Mn₃Ga₂Si (Cmmm) / r²SCAN / ρ_calc: 7.158 g/cm^3 / mean nearest-neighbour distance: 2.599 Å / lattice parameter a: 3.754 Å / unit-cell edge length b: 11.21 Å / c: 3.664 Å / mean distance d_avg of the 12 nearest atoms from the Ga site: 2.635 Å
BaCF (C2/m), shear strain of +4.5% between the [100] and [010] directions / HSE06 / electron band mass: 0.86 m_0
SrCuO₂ (Cmcm), uniaxial [001] strain of -3.6% / CHGNet 0.3.0 (machine-learned potential) / volume per atom: 14 Å^3/atom
Ti₃Nb₃Pt₂ (Pmm2) / GGA-PBEsol / ΔHf: -0.6 eV/atom